According to RPBE, the fcc Rh(111)/Rh(111) interface with 3.6 × 10¹⁴ Cl atoms/cm² between the two sides (from bottom to top, no twist between close-packed directions, aligned leads) (remark: the same calculation in r2SCAN missed its lab check; an idealized interface) has a W_sep,min of 1.78 J m⁻².
At the transition-state theory on HSE06-D3(BJ)//r²SCAN+rVV10 level, the reaction C2H6ClOSi* + H* → C2H7ClOSi at a full inhibitor layer of dichlorodimethylsilane (bound by SiMe2Cl2 + H* → SiC2H6Cl* + HCl; 2.8 per nm²) on amorphous SiO2 film surface with an areal OH density of 4.1/nm² (1.45 nm² supercell) (remark: r2SCAN+rVV10 missed its lab check on layers' densities and losses; one patch of a glass that a learned potential made; the slab has a lower form) shows an Arrhenius Ea of the forward reaction at 250 °C of 1.82 eV, a log10(kf/s⁻¹) at 250 °C of -5.0, a log10(k_−1/s⁻¹) for the reverse step at 250 °C of 11.5, an Arrhenius activation energy for product desorption into the gas phase at 250 °C of 0.58 eV and a log10 of the desorption rate constant of the gaseous product in s⁻¹ at 250 °C of 11.8.
According to HSE06 at r²SCAN's lattice, the H_i-O_i complex in bixbyite indium oxide (charge -1, C3 symmetry, local vibrational mode: the 3rd highest of 5, 2-fold degenerate) (remark: its lab check passed, but had no case like this) has a harmonic vibrational frequency of 716 cm⁻¹.
According to rev-vdW-DF2, W substituting for S in an isolated 2H-WS2 monolayer biaxially compressed by 2% (remark: the same atoms are lower as another defect; such values missed their lab check) has a transition level ε(+/0) measured from the VBM of 0.66 eV, a transition level ε(+/0) measured down from the CBM of 1.22 eV, an absolute (+1/0) transition level (vacuum level = 0) of -5.19 eV, a transition level ε(0/-) measured from the VBM of 1.73 eV, a transition level ε(0/-) measured down from the CBM of 0.14 eV and an absolute (0/-1) transition level (vacuum level = 0) of -4.11 eV.
At the rev-vdW-DF2 with spin-orbit coupling level, a bilayer of WSSe (Se-W-S from the bottom) on MoSSe (Se-Mo-S from the bottom) in AbA BcB stacking (bottom-up stacking notation, uppercase anions, strained into a commensurate 1×1 cell) (remark: not checked against measurements) shows a K-point valence band edge referenced to the upper vacuum level of -5.788 eV, a contribution of layer 1 from the bottom to the valence band maximum of 1 %, a contribution of layer 2 from the bottom to the valence band maximum of 99 %, an E_CBM(K) − E_vac (top side) of -5.259 eV, a share of the CBM partial charge density in layer 1 from the bottom of 100 % and a share of the CBM partial charge density in layer 2 from the bottom of 0.00 %.
At the r²SCAN level, B at the Σ7 (321)[-111] symmetric tilt grain boundary in bcc W (interstitial, 5.32 solute atoms per nm²) (remark: the solute changed the boundary's structure) shows a closest B-W approach of 2.24 Å, a minimum B–B separation of 2.74 Å, a Bader charge qB of the B impurity of -0.91 e and an expansion normal to the boundary relative to the clean boundary of 0.23 Å.
At the HSE06 + transition-state theory with a kT/h prefactor level, oxygen atom at a regular site near the amorphous SiO2/amorphous InGaZnO4 interface, structural model 2 (2.3 Å into the amorphous InGaZnO4 from interface 1, total charge +1, reaction: O-H → H on another O, sought towards the channel's middle) (remark: one path at one site in one model; not checked against measurements) shows a common logarithm of the forward rate coefficient in s⁻¹, with zero-point correction, at 125 °C of -2.7, a common logarithm of the forward rate coefficient in s⁻¹, with zero-point correction, at 400 °C of 3.9, a log10 of the reverse-reaction rate per second with zero-point vibrational energy correction, 125 °C of 6.4 and a log10 of the reverse-reaction rate per second with zero-point vibrational energy correction, 400 °C of 9.3.
At the r²SCAN+rVV10//rev-vdW-DF2 level, the reaction Ru(C2H5)Cp(CO)2* → Ru(cyclo[CCHCHCHCH])(C2H5)(CO)2* + H* on Ru(0001) precovered with 3.1 C2H5 per nm² (1.59 nm² cell) (remark: the same calculation in rev-vdW-DF2 missed its lab check on clean surfaces' barriers) shows an activation energy from the adsorbed reactant of 0.55 eV, a transition-state level on the energy profile, with the gas-phase reactant as zero of -2.70 eV and a change in transition-state energy from the clean surface, with both energies relative to the gas of 0.47 eV.
According to LAK ΔSCF on r²SCAN geometries, an O atom (neighbours Ga at 1.87 Å (which has 4 O), Ga at 1.90 Å (4 O), In at 2.13 Å (5 O); 2.42 Å from the defect) at an O vacancy (charge +2; the missing O was bonded to 3 In and 1 Ga; nearest metals In at 2.2 Å, Ga at 2.4 Å, In at 2.4 Å, In at 2.6 Å and Ga at 3.4 Å) in amorphous form of InGaZnO4 (remark: not checked against measurements; a learned potential made the glass; without the cell's charged background, about 0.2 eV higher per unit of positive charge) has a ΔBE(O 1s) relative to the O mean in the defect-free film of 1.18 eV.
According to r²SCAN, an O atom (neighbours In at 2.09 Å (which has 5 O), In at 2.15 Å (6 O), In at 2.36 Å (5 O), In at 2.41 Å (5 O); 3.05 Å from the defect) at an O vacancy (charge +1; the missing O was bonded to 2 In and 2 Zn; nearest metals In at 2.0 Å, Zn at 2.0 Å, In at 2.5 Å, Zn at 2.7 Å and Zn at 3.1 Å) in amorphous indium gallium zinc oxide with an atomic ratio of In:Ga:Zn = 5:1:6 (remark: not checked against measurements; a learned potential made the glass; it may ionize in a larger cell; this form is never the stable one in HSE06) has a one-third of the trace of the ¹⁷O hyperfine tensor of -90.0 MHz, an oxygen-17 principal hyperfine parameter A of smallest magnitude of -83.0 MHz, an intermediate-magnitude principal value of the ¹⁷O hyperfine tensor of -84.0 MHz and a largest-magnitude principal value of the ¹⁷O hyperfine tensor of -103 MHz.
At the binary-encounter-Bethe (BEB) theory on Hartree-Fock orbitals with an ωB97M-V threshold level, gaseous GaH2Et (name: ethyldihydridogallium) (remark: not checked against measurements) shows an electron-impact total ionization cross section (TICS) at 70 eV of 9.51 Å², an electron-impact total ionization cross section (TICS) at 100 eV of 9.21 Å², an electron-impact total ionization cross section (TICS) at 200 eV of 7.34 Å², an electron-impact total ionization cross section (TICS) at 500 eV of 4.44 Å² and an electron-impact total ionization cross section (TICS) at 1000 eV of 2.77 Å².
According to r²SCAN, sphalerite-structure Al0.75Sc0.25N:Ga (8.33 at.% of cations) (fully relaxed, single Al32Sc12Ga4N48 SQS) has a unit-cell dimension a of 4.506 Å.
At the PBEsol level, calcium fluoride (CaF2) (Fm-3m) (fluorite structure, uniaxial tension along [100], all other stress components relaxed) (remark: past the first instability in r2SCAN) shows a tensile Cauchy stress σ at a strain of 27.5% of 31.6 GPa, a tensile Cauchy stress σ at a strain of 30% of 33.4 GPa, a tensile Cauchy stress σ at a strain of 32.5% of 34.9 GPa, a tensile Cauchy stress σ at a strain of 35% of 36.2 GPa, a tensile Cauchy stress σ at a strain of 37.5% of 37.4 GPa and a tensile Cauchy stress σ at a strain of 40% of 38.3 GPa.
At the transition-state theory on HSE06-D3(BJ)//r²SCAN+rVV10 level, the reaction Ru(tmm)(CO)3 → Ru(tmm)(CO)2* + CO (Ru(tmm)(CO)3 = tricarbonyl(trimethylenemethane)ruthenium) on Mo native oxide, modeled as a-MoO3 with 4.1 OH/nm² (surface cell area 1.46 nm², p = 10 Pa) (remark: r2SCAN+rVV10 missed its lab check on sticking probabilities; a lower path may exist; its electronic state is in doubt; may be too low, as electrons probably enter the slab's coarsely sampled conduction band; one patch of a glass that a learned potential made; with estimated vibrations) shows a log10 of the first-order rate constant for reaction of the adsorbed species, in s⁻¹, at 250 °C of -6.1.
According to one-shot HSE06 on r²SCAN+rVV10 orbitals and geometries, a free-standing (101) film of 5 cation layers cut from tetragonal (P42/nmc) ZrO2 (indexed on a 3.6 × 3.6 × 5.2 Å cell, with 4 × (O replaced by NH) on each face per 45 Å² cell) (remark: this method missed its lab check; sensitive to the arrangement of H; the k-mesh can miss a band edge) has an ionisation energy I from bulk Ev (mean of top and bottom faces) of 6.69 eV.
According to r²SCAN + T-matrix and Boltzmann transport, the point defect Zn_Al in zinc-blende aluminum phosphide (net charge -1 per defect, number density 1 x 10^20/cm^3, scattering by free charge carriers excluded) (remark: this method missed its lab check on dopants that give free carriers; the defect's scattering is probably a little low) has an avg. phonon-defect relaxation rate 1/τ_def (f = 1 THz) of 0.093 ns⁻¹, an avg. phonon-defect relaxation rate 1/τ_def (f = 1.5 THz) of 0.70 ns⁻¹, an avg. phonon-defect relaxation rate 1/τ_def (f = 2 THz) of 4.3 ns⁻¹, an avg. phonon-defect relaxation rate 1/τ_def (f = 3 THz) of 170 ns⁻¹, an avg. phonon-defect relaxation rate 1/τ_def (f = 4 THz) of 77 ns⁻¹ and an avg. phonon-defect relaxation rate 1/τ_def (f = 6 THz) of 67 ns⁻¹.
At the r²SCAN ΔSCF on HSE06 geometries level, an O atom (bonded to 3 Al at 1.73 to 2.01 Å; 1.4 Å from the defect's centre; 2.3 Å into the amorphous Al2O3 from the interface) at an O vacancy with added 2 H (charge +2; 1.4 Å into the amorphous Al2O3 from the interface) in a stack of amorphous Al2O3 on amorphous InGaZn4O7 (remark: atoms' shifts narrowly missed their lab check; one small model of the interface; includes a wider rearrangement of the stack) shows a ΔBE (O 1s, same atom, with defect minus without) of 1.68 eV.
At the r²SCAN+rVV10//rev-vdW-DF2 level, Al(acac)(CH3)* → Al(CH3)* + acac* on the Al/Ni-terminated NiAl(110) surface (acac: acetylacetonate) (remark: the same calculation in rev-vdW-DF2 missed its lab check; DFT didn't follow the whole path) shows an activation energy from the adsorbed reactant of 1.07 eV.
At the r²SCAN+rVV10 with HSE06 band edges level, the point defect Sn_Sb in zinc-blende aluminum antimonide (remark: a further charge may be stable; this method missed its lab check) shows a most positive stable charge state of 0.00 e and a lower end of the stable charge-state range of -1 e.
According to optB88-vdW//rev-vdW-DF2, CHC/Mo5Si3(110) (Si-terminated) (remark: the same calculation in rev-vdW-DF2 missed its lab check) has an energy of formation from CH4(g) and H2(g) of 2.77 eV.
According to ωB97X-D3(BJ), the formation of RhH(SiH3)Cl3 from RhCl3 and SiH4 by gas-phase oxidative addition has a length of the reacting Si–H bond in the second reactant of 1.48 Å, a Mayer bond order in reactant 2 of the Si–H bond involved in the reaction of 0.96 and a charge on the silicon centre in the second reactant by Hirshfeld partitioning of 0.29 e.
According to ωB97M-V//ωB97X-D3(BJ), the gas-phase dissociation AsH2(SH)⁺ → AsH2 + SH⁺ (remark: not checked against measurements) has an energy of dissociation at 0 K of 3.80 eV.
At the PBE0-D3(BJ)//ωB97X-D3(BJ) level, the gas-phase dissociative ionization e⁻ + InMe2(GeH3) → InMe2 + GeH3⁺ + 2 e⁻ (remark: not checked against measurements) shows a 0 K thermochemical threshold energy of 10.59 eV.
According to rev-vdW-DF2, TiBr4 adsorbed on bare RuAl(110) (coverage 1.00 per nm², intact) (remark: the same calculation in r2SCAN+rVV10 missed its lab check; partly dissociated, with a bond stretched by over 18%; at best metastable, as a reacted form is lower in r2SCAN+rVV10) has a ΔE_ads (negative means binding) of -3.54 eV.
According to transition-state theory on r²SCAN+rVV10, the reaction O-H* + SnCl4 → O-SnCl3* + HCl on amorphous Al2O3 film surface with an areal OH density of 7.2/nm² (surface cell area 1.11 nm², p = 10 Pa) (remark: this method missed its lab check on sticking probabilities; one patch of a glass that a learned potential made; other bonds change too; the adsorbed product is no minimum; the products lie above the transition state; the slab has a lower form) has a lg(r_net / s⁻¹) per site, competing pathways excluded, T = 150 °C of 2.9, a lg(r_net / s⁻¹) per site, competing pathways excluded, T = 250 °C of 4.1, a lg(r_net / s⁻¹) per site, competing pathways excluded, T = 350 °C of 4.1 and a lg(r_net / s⁻¹) per site, competing pathways excluded, T = 450 °C of 4.0.
According to rev-vdW-DF2, BuNH2 adsorbed on bare Mo(110) (coverage 0.89 per nm², intact) has a shortest bond length between an N atom of the adsorbate and an Mo atom of the surface of 2.31 Å.
According to r²SCAN-D4//ωB97X-D3(BJ), the gas-phase electron–AuCl(PH3) collision process yielding the Au(PH3)⁺ fragment ion, a neutral Cl atom and 2 free electrons (remark: not checked against measurements) has a 0 K thermochemical threshold energy of 11.19 eV.
At the ωB97M-V//r²SCAN+rVV10 level, the reaction O-H* + HfI4 → O-HfI3* + HI at a full inhibitor layer of butylphosphonic acid (bound by BuPO3H2 + OH* → PC4H10O3* + H2O; 3.3 per nm²), less one molecule per cell, on amorphous HfO2 film surface with an areal OH density of 6.7/nm² (1.19 nm² supercell) (remark: not checked against measurements; one patch of a glass that a learned potential made) shows a reaction energy between isolated reactants and isolated products of -0.54 eV.
At the HISS + transition-state theory with r²SCAN prefactors level, an O vacancy in amorphous In-Ga-Zn oxide (In:Ga:Zn = 5:1:3) (168-atom sample no. 3) (remark: a learned potential made the glass; not checked against measurements) shows a log₁₀(D / cm² s⁻¹) in charge state +2 at 100 °C of -23.2, a log₁₀(D / cm² s⁻¹) in charge state +2 at 200 °C of -18.3, a log₁₀(D / cm² s⁻¹) in charge state +2 at 300 °C of -15.1 and a log₁₀(D / cm² s⁻¹) in charge state +2 at 400 °C of -12.9.
According to PBEsol ΔSCF on HSE06 geometries, a Si atom (bonded to 1 H at 1.49 Å, 1 O at 1.63 Å and 2 Ge at 2.36 Å; 0.4 Å into the Si0.75Ge0.25 from the Si0.75Ge0.25/SiO2 interface at the channel's lower face) in a stack of HfO2/SiO2 on strained Si0.75Ge0.25(001) with the in-plane lattice constant of Si (remark: atoms' shifts narrowly missed their lab check; one small model of the interface; the alloy is an ordered stand-in; the frozen core made Si's shifts 12% too large in test molecules) has a ΔEB(Si 2p) referenced to the average line position inside the Si0.75Ge0.25 of 0.95 eV, an initial-state shift ΔEB of the Si 2p level relative to its mean in the interior of the Si0.75Ge0.25 of 0.40 eV and a screening contribution to the Si 2p binding energy shift relative to the average in the Si0.75Ge0.25 interior of 0.55 eV.
According to LAK on r²SCAN geometries, a Zn atom (bonded to 4 O; 3.56 Å from the defect) at an O vacancy holding one H (charge -1; as H on metal; the missing O was bonded to 2 Ga and 1 Zn; nearest metals Ga at 1.6 Å, Zn at 2.0 Å, In at 3.0 Å, Zn at 3.2 Å and Zn at 3.4 Å) in amorphous indium gallium zinc oxide with an atomic ratio of In:Ga:Zn = 1:1:2 (remark: such values missed their lab check; a learned potential made the glass; it may ionize in a larger cell; metals trap two of the electrons, and in HSE06 such forms are almost never as stable as charge +1; includes a lasting rearrangement of the glass) has a C_Q (e²qQ/h) of ⁶⁷Zn of -12.9 MHz.
At the RPBE//r²SCAN+rVV10 level, the etch step (*Si)(*SiH)2SiH + H2(g) → (*SiH)2SiH2 + *SiH (H2 breaking the Si-Si back bond) on (110) surface of silicon with every outermost atom terminated by a single hydrogen atom (1.25 nm² surface cell) (remark: not checked against measurements) shows an E_ads of the reactant (negative if bound) of 0.01 eV and a reaction energy from separated reactants to product of 0.53 eV.